Simulation summary

clean Ru(0001) surface, surface Ru atom (bonded to 9 Ru, and to O of the adsorbate; level with the adsorbate-free surface's top heavy atom) beside intact adsorbed MeOH, at a coverage of 0.99/nm² by r²SCAN+rVV10 => shortest Ru–Ru bond length 2.60 angstrom, longest Ru-Ru bond distance 2.73 angstrom, Ru–O(ads) bond length 2.24 angstrom